{"formula": "amorphous SiO2 with 4.1 OH/nm²", "case": "reaction O-[C3H9Si]* + Hf(NO3)4 → O-Hf(NO3)3* + [C3H9Si]NO3 at a full inhibitor layer of (dimethylamino)trimethylsilane (bound by SiMe3(NMe2) + H* → SiC3H9* + C2H7N; 2.8 per nm²), less one molecule per cell,, 1.45 nm² surface unit cell, gas-phase pressure of 10 Pa", "xc": "transition-state theory on HSE06-D3(BJ)//r2SCAN+rVV10", "remark": "not checked against measurements; one patch of a glass that a learned potential made; the slab has a lower form; with estimated vibrations", "log10 of the rate constant from the adsorbed state in s⁻¹ at 250 °C": -7.5}
{"formula": "clean Ru(0001) surface", "case": "reaction AlMe3 → AlMe2* + Me* (AlMe3 = trimethylaluminium) at a full inhibitor layer of butanethiol (bound by BuSH → C4H9S* + ½ H2; 5.7 per nm²), less one molecule per cell,, 1.57 nm² surface unit cell, gas-phase pressure of 10 Pa", "xc": "transition-state theory on rev-vdW-DF2//r2SCAN+rVV10", "remark": "not checked against measurements; from a constrained structure, not a true saddle; the top may be a constrained point on the way into the layer; with estimated vibrations", "log10 of the rate constant from the adsorbed state in s⁻¹ at 250 °C": 10.5}
{"formula": "β-Si3N4(0001) terminated with 6.0 Cl/nm² and 6.0 NH/nm²", "case": "reaction aniline → NHPh* + H* (by N-H scission, opening one of the surface's Si-N bonds), 1.50 nm² surface unit cell, gas-phase pressure of 10 Pa", "xc": "transition-state theory on ωB97M-V//r2SCAN+rVV10", "remark": "r2SCAN+rVV10 missed its lab check on sticking probabilities; a higher saddle may lie on the way; with estimated vibrations", "log10 of the rate constant from the adsorbed state in s⁻¹ at 250 °C": -16.1}